formula & case & method & remark & harmonic frequency [cm^-1] & harmonic vibrational frequency upon H-to-D isotopic substitution [cm^-1] \\
\hline
low-cristobalite SiO$_2$(101) (single-silanol coverage: 4.9 nm⁻²) & band of the antisymmetric Hf-N stretch of N bonded to two C and Hf (mixed with the rock of CH3 bonded to N; symmetric N-C stretch of CH3 bonded to N; one mode per cell) at the reacting site after the step Ge-O-H* + Hf(NMe2)4 → Ge-O-Hf(NMe2)3* + HNMe2 (earlier: GeCl4 binds at O-H and loses Cl as HCl, then H2O replaces the grafted group's Cl with OH, releasing HCl (three times)), 1.6 nm² cell & r2SCAN+rVV10 & such values missed their lab check in r2SCAN+rVV10; the product may have lower forms & 539 & 483 \\